gallium(III) arsenide (F-43m, cubic), ordered alloy with germanium at a site fraction x = 1/8 on the gallium sublattice, F-43m Ga7GeAs8 cell, zero net charge, (111)[11-2] shear deformation with all other strains free to relax
functional: r2SCAN
distance between the Ga-As neighbours that the load stretches most (at 38.5% shear strain): 2.570 Å
distance between the Ga-As neighbours that the load stretches most (at 42% shear strain): 2.575 Å
distance between the Ga-As neighbours that the load stretches most (at 45.5% shear strain): 2.586 Å
distance between the Ga-As neighbours that the load stretches most (at 49% shear strain): 2.595 Å